La solute at the Σ5(310)[001] STGB in fcc Cu (one solute atom per 0.81 nm²) was studied in DFT-r2SCAN (remark: not checked against measurements), where its solute segregation energy at the fracture surface, lowest-energy site of both surfaces, relative to a substitutional site in bulk Cu (negative means attraction to the surface) equals -3.67 eV.